DFT-PBEsol predicts that the band of the symmetric C-H stretch of CH3 bonded to Si (3 modes per cell) at the reacting site after the step O-H* + SiMe3Cl → O-SiMe3* + HCl on amorphous SiO2 with 4.1 OH per nm² (1.5 nm² cell) (remark: such values missed their lab check in r2SCAN+rVV10; one small patch, and a learned potential made the glass; the product may have lower forms) has a harmonic wavenumber (intensity-weighted mean) of 2926 cm-1.